The 96 O atoms in InGaZnO₄ (amorphous, quench rate = 270 K/ps) (quenched structure 2, no defects) was studied in r²SCAN (remark: not checked against measurements; a learned potential made the glass), where its initial-state O 1s XPS shift (std. dev. over atoms) equals 0.38 eV, its minimum initial-state ΔBE(O 1s) referenced to the average BE equals -0.80 eV and its max. initial-state O 1s BE shift (vs. the mean of these O atoms) equals 0.89 eV. Within r²SCAN+rVV10 with HSE06 band edges, Sr on W's site in 2H-WS2 (P63/mmc) (in the growth that favours it most, with chemical potentials relative to the elements of -4.94 eV for Sr and -2.74 eV for W) (remark: not checked against measurements) is found to have a formation energy E_f of the defect with charge -3 for a Fermi level at the top of the valence band of 9.02 eV. Within rev-vdW-DF2, decomposition of adsorbed CHC to adsorbed CH and adsorbed atomic carbon on Co/Si-terminated CoSi(100) is found to have a length of the breaking C-C bond at the TS of 2.17 Å, a ν_imag of the transition state (magnitude, slab frozen) of 359 1/cm, a total net Bader charge of the adsorbed species in the TS geometry of -2.53 e and a ZPE correction to Ea,fwd of -0.06 eV. titanium at the Σ13 (431)[1̄11] symmetric tilt boundary of body-centered cubic Mo (one solute per 1.01 nm² of boundary area) was studied in RPBE (remark: the same calculation in r2SCAN missed its lab check), where its E_seg,min (from a bulk Mo substitutional site, negative if bound) equals -0.05 eV.